DFT results

DD-r2SCANH with spin-orbit coupling run on TlMgP₃O₉ [P-6c2] finished: theoretical band gap E_g = 6.94 eV
HSE06+D3 run on sulvanite copper niobium sulfide [P-43m] finished: theoretical band gap E_g = 2.64 eV
HSE run on Sr4PCl5 [Immm] finished: theoretical band gap E_g = 2.69 eV
evGW0 run on davemaoite (monocalcium silicate) [Pm-3m] finished: theoretical band gap E_g = 7.52 eV
HSE run on caesium iodide [Fm-3m] finished: theoretical band gap E_g = 4.98 eV; vs lab value: CsI (CsCl type, Pm-3m): band gap 6.1 eV
DD-r2SCANH run on C11H9O10 [P-3] finished: theoretical band gap E_g = 8.12 eV
HSE run on YAgPo2 [P-421m] finished: theoretical band gap E_g = 0.96 eV
r²SCAN run on Eu₂NBr [R-3m] finished: theoretical band gap E_g = 0.00 eV
r²SCAN run on Pd₂In₃Sn [Pn-3m] finished: theoretical band gap E_g = 0.00 eV
GGA-PBEsol run on TmRhSb [Pnma] (remark: 4f levels left out) finished: theoretical band gap E_g = 0.00 eV
r²SCAN run on Tl2BeCl4 [Pnma] finished: theoretical band gap E_g = 4.54 eV
evGW0 run on thortveitite-type dizinc pyrophosphate finished: theoretical band gap E_g = 7.54 eV
HSE run on KLuBr₄ [P2/c] finished: theoretical band gap E_g = 5.70 eV
HSE run on Ca3SiO5 [P4/ncc] finished: theoretical band gap E_g = 5.71 eV
DD-r2SCANH with spin-orbit coupling run on CaHgO2 [R-3m] finished: theoretical band gap E_g = 4.70 eV
r2SCAN+rVV10 run on CsSiHS [P2₁/m] finished: theoretical band gap E_g = 1.37 eV
r2SCAN+rVV10 run on PuZrSb [I4/mmm] finished: theoretical band gap E_g = 0.00 eV
r²SCAN run on TcCoAl₄ [P4/mmm] finished: theoretical band gap E_g = 0.00 eV
r²SCAN run on Na₄BaO₃ [C2/m] finished: theoretical band gap E_g = 2.83 eV
r2SCAN+rVV10 run on LaTaO₂F₄ [I4/m] finished: theoretical band gap E_g = 3.93 eV
DD-r2SCANH with spin-orbit coupling run on RbYZnTe₃ [Cmcm] finished: theoretical band gap E_g = 2.33 eV
HSE run on PtTeS [P3m1] finished: theoretical band gap E_g = 0.00 eV
HSE run on RaHfS₃ [Pm-3m] finished: theoretical band gap E_g = 1.53 eV
r²SCAN run on Tb₂W₂Si₂C [I4/mmm] (remark: 4f levels left out) finished: theoretical band gap E_g = 0.00 eV